According to RPBE, InTiO3 (space group R3c, no. 161) (remark: doubtful: it includes the strain energy of another functional's geometry) has an energy of mixing ΔE_mix (reference states: In2O3 and Ti2O3, both in space group R-3c) of 59.20 meV per atom.
At the revPBE level, In3TiO6 (space group R3, no. 146) (remark: doubtful: it includes the strain energy of another functional's geometry) shows an energy of mixing ΔE_mix (reference states: In2O3 and Ti2O3, both in space group R-3c) of 26.40 meV per atom.